With DFT-r2SCAN, we obtain for a Ga atom (bonded to 4 O; to 5 O without the defect; 3.22 Å from the defect) at an O vacancy holding one H (charge -1; as H on metal; the missing O was bonded to 1 In, 1 Ga and 1 Zn; nearest metals Ga at 1.8 Å, Zn at 2.1 Å, In at 2.6 Å, Zn at 2.7 Å and Zn at 3.3 Å) in glassy InGaZnO4 (remark: not checked against measurements; a learned potential made the glass; it may ionize in a larger cell; metals trap two of the electrons, and in HSE06 such forms are almost never as stable as charge +1; includes a lasting rearrangement of the glass; without the cell's charged background, about 0.2 eV higher per unit of positive charge; with the core hole its sign may differ) a ΔE_B(Ga 1s, initial state) with respect to the pristine-film Ga average of 0.24 eV and an initial-state Ga 1s core-level shift (CLS) from the same atom's binding energy in the pristine structure of 0.33 eV.